Computed values

Compound, Space group, Case, Theory, Result
monoclinic HfGeN2O, Cc, -1% biaxial strain parallel to (001), DFT (r2SCAN), me* 0.60 mₑ
tetragonal FePd6Cu, P4/mmm, -, DFT (LDA), bulk modulus 219 GPa